crystal	symmetry	system	functional	remark	result
Ba8Pt3Pd2	C2/m	neutral Pd vacancy, 26-atom cell	DFT (PBEsol)	-	density of states within about 0.4 eV of the Fermi level 0.559 states/eV per atom
SrMgRh4	F-43m	neutral interstitial O atom, 24-atom simulation cell, with respect to the elemental phases	DFT (r2SCAN)	-	formation energy -1.92 eV
NbMo3C2N2	P-6m2	neutral Nb-on-Mo antisite (next to 3 C and 3 N), 32-atom cell, from the pure elements	DFT (r2SCAN)	-	formation energy -0.94 eV
Cs4Pd2TeSe3	Pm	-	DFT (PBEsol)	-	hole mass (harmonic mean over directions) 0.824 m_e; shear modulus (Hill average) 10.54 GPa; Young's modulus (Hill average) 27.84 GPa; highest zone-centre vibration of the computed cell 225.2 cm⁻¹; Poisson's ratio (Hill average) 0.321; longitudinal speed of sound in a polycrystal 2.663 km/s
Sc2InN	-	slab model of the (10-10) surface, ~14 Å thick, indexed on the ordered crystal's axes, outermost In replaced by Al	DFT (r2SCAN)	-	work function 3.42 eV
WB2	R-3m	(10-11) surface, 12.3 Å film	r²SCAN+SOC	-	density of states within about 0.2 eV of the Fermi level 0.248 states/eV per atom
LiNbO3-type ZnGeO3	R3c	Ga substituting for Ge, 1 in 8	DFT (r2SCAN)	-	computed widest gap near the Fermi level 2.596 eV; computed gap between filled and empty levels 0.000 eV
ZnAlNO	Pca21	(100) surface, 8.2 Å film	hybrid DFT (HSE06)	-	electron affinity 3.15 eV
dititanium carbide	Pnma	-	hybrid DFT (HSE06)	doubtful: it includes the strain energy of another functional's geometry	formation energy -0.77 eV/atom
HfPd14Ag	P4/mmm	neutral Pd vacancy (site 2 of 5), 32-atom simulation cell, with respect to the elemental phases	optB86b-vdW	doubtful: it includes the strain energy of another functional's geometry	formation energy 1.27 eV
Ag6InSb	P4/mmm	Au incorporated on the Ag sublattice (next to 8 Ag, 2 In and 2 Sb), on 1 of 24 sublattice sites	SOGGA11	-	density of states within about 0.4 eV of the Fermi level 0.271 states/eV per atom
Ag4Cu2Al7In	Cm	long dopant–dopant distance	r²SCAN+SOC	doubtful: it includes the strain energy of another functional's geometry	interaction energy of the pair (negative for attraction) -0.138 eV
Ta3Mo4	R-3m	-	DFT (PBEsol)	-	density of states within about 0.2 eV of the Fermi level 0.472 states/eV per atom; shear modulus (Hill average) 107.4 GPa; Young's modulus (Hill average) 282.0 GPa; elastic constant C11 391.2 GPa; elastic constant C12 175.9 GPa; elastic constant C13 194.7 GPa
Ca2Pt4Zn3Ga	P-4m2	neutral Ca interstitial, 30-atom cell	DFT (PBEsol)	-	density of states within about 0.4 eV of the Fermi level 0.366 states/eV per atom
Ba3ZrTi2O9	Amm2	neutral Ba vacancy (site 2 of 2), 30-atom cell, from the pure elements	DFT (PBEsol)	doubtful	formation energy 9.38 eV
TaCrAlC	P-6m2	-	DFT (LDA)	-	density of states within about 0.2 eV of the Fermi level 0.659 states/eV per atom; spin polarisation near the Fermi level 15.63 %; largest spin moment on one atom 0.256 μB